First-principles data

| crystal | symmetry | functional | crystal density [g/cm³] | mean distance to the closest neighbouring atom [Å] | mean bond length at the Al site for 6-fold coordination [Å] |
|---|---|---|---|---|---|
| AlTeBr | #2 | rev-vdW-DF2 | 4.024 | 2.419 | 2.836 |